m-HfO₂(010) between two Mo(110) contacts (5.6 extra O/nm²), added Y atom (bonded to 6 O at 2.16 to 2.33 Å and 1 Mo at 3.56 Å; 3.0 Å into the monoclinic HfO2(010) from the electrode's outer plane) at Y on Hf's site (3.0 Å into the monoclinic HfO2(010) from the electrode's outer plane) in a stack by LAK ΔSCF on r2SCAN geometries (remark: atoms' shifts narrowly missed their lab check; one small model of the interface; atoms move off their sites; the oxide's binding energies are probably too high) → Fermi-referenced Y 3d binding energy of the solid minus the vacuum-referenced value for YF₃ gas -8.71 eV